| Formula | Symmetry | System | experiment | Theory | EA [eV] |
|---|---|---|---|---|---|
| In2PSb | - | (110) surface slab, about 9 Å thick | - | PBEsol+D3 | 3.79 |
| ZnTe | P6422, No. 181 | (11-20) face, 11.4 Å film | ZnTe (zincblende, F-43m): electron affinity 3.53 eV (300 K) | HISS | 4.09 |
| In3P2Sb | Cmc21, No. 36 | (110) face, 4.2 Å film | - | HISS+SOC | 3.29 |
| TiBaO3 | C2/c, No. 15 | (001) face, 11.9 Å film | TiBaO3 (P4mm): electron affinity 3.82 eV | r2SCAN meta-GGA | 1.36 |
| Zr3S2Se4 | C2/m, No. 12 | nanosheet, 2 layers | - | HSE06+D3(BJ) | 5.07 |
| ZnCdMgTe3 | Imm2, No. 44 | (010) face, 6.7 Å film | - | r2SCAN meta-GGA | 3.39 |
| BiPdCuSe3 | P212121, No. 19 | (001) face, 20.0 Å film | - | r2SCAN meta-GGA | 4.53 |
| Tl2Cu2GeTe4 | Fmm2 | (110) surface, 16.5 Å film | - | HISS | 4.36 |
| NbCs2SeCl5 | I4mm, No. 107 | (100) face, 14.6 Å film | - | DFT-LDA | 4.81 |
| AuKS3 | C2/c, No. 15 | (001) face, 6.9 Å film | - | r2SCAN+D3(BJ)-ATM | 2.80 |
| Al2BAs3 | Imm2, No. 44 | (100) face, 11.2 Å film | - | r2SCAN meta-GGA | 4.27 |
| TlLiCl4 | C2/m, No. 12 | nanosheet, 2 layers | - | r2SCAN+D4 | 5.75 |
| NaIO3 | Pnma, No. 62 | (100) face, 9.6 Å film | - | HSE06 hybrid DFT | 2.79 |
| SnSi3 | Imm2 | (010) surface, 19.8 Å film, hydrogen-capped | - | r2SCAN+rVV10 | 3.96 |
| AlGaInAs3 | P3m1, No. 156 | (11-20) face, 6.2 Å film | - | SCAN | 4.70 |
| K2NaNbO4 | I-4 | (100) surface, 11.4 Å film | - | HSE06 hybrid DFT | 1.26 |